DFT results

PBEsol predicts that hexagonal Fe₂Ge has a magnetic moment of 1.17 μ_B/atom.
PBEsol gives CrMnV2O7 (C2) a magnetic moment of 0.82 μ_B/atom.
PBEsol predicts that In2MnFeO6 (P-6m2) (+3% biaxial strain in the (0001) plane) has a magnetic moment of 0.85 μ_B/atom.
PBE predicts that Mn₂CoNi (Pmmm, No. 47) has a magnetic moment of 0.00 μ_B/atom.
PBE gives Ba2Ca2Fe2Al3 (P63/mmc) a magnetic moment of 0.00 μ_B/atom.
LDA gives MgMnTe₂ (P4̄m2, No. 115) (under uniaxial strain of -1.2% in the [001] direction) a magnetic moment of 0.00 μ_B/atom.
PBE predicts that CdMnS₂ (Cm, No. 8) (under uniaxial strain of -2.4% in the [010] direction) has a magnetic moment of 0.00 μ_B/atom.
PBEsol predicts that spinel CoNi₂O₄ (Fd3̄m, No. 227) (remark: doubtful) has a magnetic moment of 0.14 μ_B/atom.
As measured, CoFe (ordered CsCl type, Pm-3m) has a saturation moment per atom of 2.5 μB (298 K, atomically ordered, approximate value). PBE gives CoFe (I4₁/amd, No. 141) a magnetic moment of 2.05 μ_B/atom.
PBEsol gives Pb2RuTaO6 (Pmm2) a magnetic moment of 0.10 μ_B/atom.
WC gives MnFe₂Co (Pmmm, No. 47) (under uniaxial strain of -0.75% in the [100] direction) a magnetic moment of 2.00 μ_B/atom.
r²SCAN gives oxygen-deficient perovskite Ca2Mn2O5 (Pbam) a magnetic moment of 0.89 μ_B/atom.
r²SCAN gives IrCo₂NiAl₄ (Pmmm, No. 47) ((001)-plane biaxial strain: -2.25%) a magnetic moment of 0.15 μ_B/atom.
When Ni2MnGa (Fm-3m) is measured, the saturation moment per atom is 1.04 μB (L21, spontaneous magnetisation at 4.2 or 5 K). PBEsol gives Ni2MnGa (Fm-3m) a magnetic moment of 0.99 μ_B/atom.
r²SCAN gives MnOsPtGa (F4̄3m, No. 216) (remark: not the ground state) a magnetic moment of 1.02 μ_B/atom.
r²SCAN gives antiperovskite Co₃SnC a magnetic moment of 0.59 μ_B/atom.
HSE06 gives Mn₆Zn₂BN (P4/mmm, No. 123) a magnetic moment of 2.11 μ_B/atom.
LDA+U predicts that CoZnO₂ (P3m1, No. 156) (remark: not the ground state) has a magnetic moment of 0.75 μ_B/atom.
PBE predicts that KCrF₃ (Pm3̄m, No. 221) has a magnetic moment of 0.80 μ_B/atom.
PBEsol gives FeTe (Cmcm, No. 63) (in the VTe lattice) a magnetic moment of 0.00 μ_B/atom.
PBEsol gives TiMoNb₂Co₈ (P3m1, No. 156) (remark: doubtful) a magnetic moment of 0.21 μ_B/atom.
PBE+U predicts that SrCo4O7 (C2/c) has a magnetic moment of 0.00 μ_B/atom.
HSE06 predicts that BaFe₂TiO₆ (R3, No. 146) has a magnetic moment of 0.00 μ_B/atom.
PBEsol gives CdMnSe2 (R-3m) (-1.2% biaxial strain in the (0001) plane) a magnetic moment of 0.00 μ_B/atom.